We ran PBEsol ΔSCF on r2SCAN+rVV10 geometries on a surface Ta atom (bonded to 5 N and H, and to C of the adsorbate; 0.7 Å below the adsorbate-free surface's top heavy atom; one of 2 alike) beside intact adsorbed GaMe3 on clean cubic TaN(100) in a distorted geometry (adsorbed at an areal density of 0.65/nm²) (remark: its lab check passed, but had no case like this; the thin slab distorts; the surface is metastable, as it has a lower form; the slab is probably too thin, so it may be 0.4 eV off) and found that its Ta 4f7/2 relative binding energy (substrate line set to zero) is -0.09 eV.